Computed values

Calculations on the reaction TiCpCl2* + AlH3Cl* → TiHCpCl2* + AlH2Cl* on Al-terminated γ-TiAl(110) with rev-vdW-DF2 (remark: the barrier may be far too high, as the path may not begin at the reactant's lowest pose; further bonds break past the saddle) yield a TS Al···H distance (bond cleavage) of 2.06 Å, a transition-state Ti–H distance for the bond being formed of 2.49 Å, a ν‡ (magnitude of the imaginary frequency, fixed slab) of 380 cm-1, a net Bader charge of the adsorbate at the transition state of -2.49 e and a zero-point vibrational energy correction to the forward reaction barrier of -0.05 eV.
Calculations on a Hf atom (in C2H7HfNO; bonded to O and N, and to 3 O of the surface) of the adsorbed product of the step (O)2Hf(NMe2)2* + H2O → (O)2Hf(NMe2)(OH)* + HNMe2 (earlier: Hf(NMe2)4 binds at O-H and loses NMe2 as HNMe2, then the grafted group loses NMe2 as HNMe2 to another O-H) on hydroxylated monoclinic HfO2(-111), with 2.3 terminal OH and 2.3 bridging OH per nm² (coverage 0.76 per nm²) with HSE06 ΔSCF on r2SCAN+rVV10 geometries (remark: not checked against measurements; the product may have lower forms; less sure for a transition metal in a compound) yield a Hf 4f7/2 binding energy shift relative to Hf bonded to 4 N in gas-phase Hf(NMe2)4 of 0.75 eV.
Calculations on the O + As system (two neutral atoms in free space) (lowest electronic state found, relative to the separate atoms) with scalar-relativistic Hartree-Fock (remark: not checked against measurements) yield an energy relative to the separated atoms at R = 0.15 Å of 8900.6 eV, an energy relative to the separated atoms at R = 0.2 Å of 5088.0 eV, an energy relative to the separated atoms at R = 0.25 Å of 3243.0 eV, an energy relative to the separated atoms at R = 0.3 Å of 2187.9 eV, an energy relative to the separated atoms at R = 0.35 Å of 1483.0 eV and an energy relative to the separated atoms at R = 0.4 Å of 1031.1 eV.
Calculations on V_O near the interface of an amorphous Al2O3 layer on bixbyite In2O3(001) (1.2 Å into the amorphous Al2O3 from interface 1, total charge +2, reaction: H in the O vacancy + H on a nearby anion → the vacancy + H2) with HISS (remark: one path at one site in one model; not checked against measurements) yield a reverse energy barrier of 0.55 eV.